First-principles data

With LDA, we obtain for Hf2RhAu3 in P4mm (+1% uniaxial strain along [110], other dimensions held) an electronic density of states near the Fermi level (within about 0.2 eV) of 0.451 states/eV per atom, a strain energy of 1.766 meV/atom and an axial stress under uniaxial loading (tensile positive) of 3.365 GPa.